With MACE-MPA-0 (machine-learned potential), we obtain for CdCuS2 (space group R3m) an enthalpy of formation of -0.34 eV per atom. Calculations on B$_{2}$NP (space group R3m) with r2SCAN meta-GGA yield an enthalpy of formation of -0.34 eV per atom.